DFT-PBEsol gives CaMgC<sub>3</sub> (Pmn2<sub>1</sub>, No. 31) (remark: doubtful: the cell and its end members may not have kept one structure) a mixing enthalpy with respect to Pnnm Mg<sub>2</sub>C<sub>3</sub> and Pnnm Ca<sub>2</sub>C<sub>3</sub> of 18.46 meV/atom.